DFT results

Compound  Space group  Functional  Remark  Energy of mixing from NiAu2Zn3 and NiPd2Zn3 in the P4/mmm structure [meV/atom]
Ni2Pd3AuZn6  I4mm  DFT-r2SCAN  doubtful: the cell and its end members may not have kept one structure  -4.557